Calculated properties

According to transition-state theory on rev-vdW-DF2//r2SCAN+rVV10, the reaction Ru(chd)(CO)2* + H2 → Ru(chd)(CO)2(H2) (which leaves the surface) on non-crystalline HfO2 (OH coverage 6.7 nm⁻²) carrying the Ru(chd)(CO)2* fragment of Ru(chd)(CO)3 → Ru(chd)(CO)2* + CO (1.19 nm² cell, gas at 10 Pa) (remark: not checked against measurements; one patch of a glass that a learned potential made) has a Arrhenius activation energy of the reaction from the adsorbed state (250 °C) of 0.50 eV, a log10 of the rate constant of the reaction from the adsorbed state in s⁻¹ (250 °C) of 7.4, a log10 of the reverse rate constant in s⁻¹ (250 °C) of 9.3, a Arrhenius activation energy of desorption of the gaseous product (250 °C) of 0.62 eV, a log10 of the rate constant of desorption of the gaseous product in s⁻¹ (250 °C) of 11.7 and a log10 of the reaction probability per collision (250 °C) of -5.7. At the transition-state theory on rev-vdW-DF2//r2SCAN+rVV10 level, HfCl4 adsorbed on a full inhibitor layer of acetone (bound by acetone → C3H5O* + ½ H2; 4.4 per nm²), less one molecule per cell, on Ru (0001), bare (1.57 nm² cell, gas at 10 Pa) (remark: not checked against measurements; with estimated vibrations) shows a log10 of the equilibrium fractional coverage by the intact molecule, ignoring reactions (250 °C) of -3.2. According to optB88-vdW//r2SCAN+rVV10, the reaction Ru(tmm)(CO)3 → Ru(tmm)(CO)2* + CO* (Ru(tmm)(CO)3 = tricarbonyl(trimethylenemethane)ruthenium) at a full inhibitor layer of 1,3-diisopropylimidazol-2-ylidene (bound by IiPr → C9H15N2* + ½ H2; 1.7 per nm²) on TiN(100) (clean surface) (1.78 nm² cell) (remark: not checked against measurements; its electronic state is in doubt) has a reaction energy (from the separated reactants to the adsorbed products) of -0.20 eV. At the transition-state theory on HSE06-D3(BJ)//r2SCAN+rVV10 level, the reaction [C5H13O2Si]* + Ru(PhEt)(Et-chd) → [C5H13O2Si]Ru(PhEt)* + Et-chd (Ru(PhEt)(Et-chd) = (1-ethyl-1,4-cyclohexadiene)(ethylbenzene)ruthenium) at a full inhibitor layer of trimethoxy(propyl)silane (bound by Si(nPr)(OMe)3 + H* → SiC5H13O2* + CH4O; 2.8 per nm²) on OH-terminated amorphous SiO2 (4.1 OH nm⁻²) (1.45 nm² cell, gas at 10 Pa) (remark: not checked against measurements; from a constrained structure, not a true saddle; one patch of a glass that a learned potential made; the constraint may raise the top; the slab has a lower form; the true top may be higher; with estimated vibrations) shows a log10 of the rate constant of the reaction from the adsorbed state in s⁻¹ (250 °C) of -17.2. According to transition-state theory on rev-vdW-DF2//r2SCAN+rVV10, the reaction C3H7O* + H2O → iPrOH + OH* at a full inhibitor layer of isopropanol (bound by iPrOH → C3H7O* + ½ H2; 4.0 per nm²) on W (110), bare (1.48 nm² cell, gas at 10 Pa) (remark: r2SCAN+rVV10 missed its lab check on layers' densities and losses) has a Arrhenius activation energy of desorption of the gaseous product (250 °C) of 0.88 eV and a log10 of the rate constant of desorption of the gaseous product in s⁻¹ (250 °C) of 9.9. At the transition-state theory on rev-vdW-DF2//r2SCAN+rVV10 level, the reaction [C4H9S]* + HfCp(OMe)3 → OMe* + [C4H9S]Hf(C5H5)(OMe)2 (HfCp(OMe)3 = (cyclopentadienyl)trimethoxohafnium) at a full inhibitor layer of butanethiol (bound by BuSH → C4H9S* + ½ H2; 6.1 per nm²) on bare Cu(111) (1.48 nm² cell, gas at 10 Pa) (remark: not checked against measurements; a surface atom is drawn up, over an unknown barrier; an inhibitor lifts off the surface, over an unknown barrier; from a constrained structure, not a true saddle; with estimated vibrations) shows a Arrhenius activation energy of the reaction from the adsorbed state (250 °C) of 3.72 eV, a log10 of the rate constant of the reaction from the adsorbed state in s⁻¹ (250 °C) of -25.4 and a log10 of the reaction probability per collision (250 °C) of -41.0. At the transition-state theory on ωB97M-V//r2SCAN+rVV10 level, the reaction Mo(PhEt)2 → Mo(PhEt)* + PhEt (Mo(PhEt)2 = bis(ethylbenzene)molybdenum) on β-Si3N4(0001) with mixed OH/NH termination (6.0 and 6.0 groups per nm², respectively) (1.50 nm² cell, gas at 10 Pa) (remark: r2SCAN+rVV10 missed its lab check on sticking probabilities; a higher saddle may lie on the way; a lower path may exist; an upper limit; the final products' energy is unknown; the product isn't quite the equation's; the slab has a lower form; with estimated vibrations) shows a log10 of the net rate per site in s⁻¹, ignoring competing reactions (150 °C) of -18.9, a log10 of the net rate per site in s⁻¹, ignoring competing reactions (250 °C) of -15.6, a log10 of the net rate per site in s⁻¹, ignoring competing reactions (350 °C) of -13.3 and a log10 of the net rate per site in s⁻¹, ignoring competing reactions (450 °C) of -11.7.